Calculated properties

| Crystal | Space group | Case | Method | Remark | Specific surface energy [J m-2] |
|---|---|---|---|---|---|
| Ru₃Rh (20-21) | No. 194 | - | DFT-PBEsol | - | 2.98 |
| magnesium telluride (MgTe) | No. 217 | (310) facet | r²SCAN+rVV10 | - | 0.32 |
| Bi2SnSb2Se4 | P-3m1 | (0001) surface | r²SCAN+rVV10 | - | 0.19 |
| Cs2SrCdI6 | P21/c | (11-2) surface | r²SCAN+rVV10 | - | 0.28 |
| Zr₃O (131) | No. 36 | - | DFT-PBEsol | - | 1.78 |
| dilithium oxide (Li₂O) | No. 70 | (511) facet | DFT (r2SCAN) | perhaps lowered by a distortion | 0.09 |
| Pt8CrO4(SO4)7 | P-4 | (104) surface, no spin | DFT (r2SCAN) | may be polar | 0.72 |
| Cs₃BaSrAu₄Bi (10-14) | No. 160 | - | r²SCAN+rVV10 | - | 0.42 |
| CaRhF6 | R-3 | (0001) surface | DFT (r2SCAN) | - | 0.47 |
| YTh₄CoPd₁₄ (001) | No. 12 | - | DFT (r2SCAN) | - | 1.31 |
| bismuth indate (BiInO₃) | No. 62 | (100) facet | DFT (r2SCAN) | - | 0.85 |
| bismuth orthophosphate (BiPO₄) | No. 63 | (110) facet | DFT (r2SCAN) | perhaps lowered by a distortion | 0.55 |
| TcAs4 | P-1 | (10-1) surface | DFT (r2SCAN) | - | 0.78 |
| CoPd5Si2 | P21/m | (11-1) surface | DFT (r2SCAN) | - | 1.60 |
| Cs₂RbK₆P₃ (10-11) | No. 164 | - | DFT (r2SCAN) | perhaps lowered by a distortion | 0.19 |
| 1T-Sc₂CCl₂ (0001) | - | - | r²SCAN+rVV10 | - | 0.13 |